PBEsol gives D03 NiFe3 (at 12 GPa) a lattice constant a of 5.524 Å, a density of 8.916 g/cm³, a mean distance to the nearest neighbour of 2.392 Å, a shortest distance from Ni to its first shell of neighbours of 2.392 Å, a longest distance from Ni to its first shell of neighbours of 2.392 Å and a change in volume of -5.077 %.